Simulation summary

- AgTiO2F (I4/mcm, #140): DD-RSH-CAM with spin-orbit coupling calculated band gap 3.62 eV
- Hf5Si3 (P63/mcm): DFT (r2SCAN) density 11.06 g/cm³, energy above competing phases 38 meV/atom, cohesive energy 6.51 eV/atom, states at Fermi level 0.36 per eV per atom [experiment: density 10.83 g/cm³ (Mn5Si3 type)]
- Nd2(C2H10N2)(SO4)4 (P-1, #2): hybrid DFT (HSE06) (remark: 4f levels left out) calculated least direct gap 7.69 eV
- Ac3Th5O14 (R-3m, #166): DFT (r2SCAN) volume 17.1 Å³ per atom
- cobalt monogermanide (P-62m, #189), (0001) face: RPBE adsorption energy of H by RPBE -0.70 eV, adsorption energy of S by RPBE -1.78 eV, adsorption energy of H less that of S by RPBE 1.08 eV
- Cd14TiSe16 (P-421m, #113): r2SCAN+rVV10 density 5.45 g/cm³, energy above competing phases 30 meV/atom, cohesive energy 2.91 eV/atom
- HgGaO2 (C2/m, #12): r2SCANh calculated band gap 0.48 eV
- Ta5Se2 (P4/mnc, #128): r2SCAN+rVV10 density 12.98 g/cm³, energy above competing phases 13 meV/atom, cohesive energy 7.18 eV/atom, states at Fermi level 0.72 per eV per atom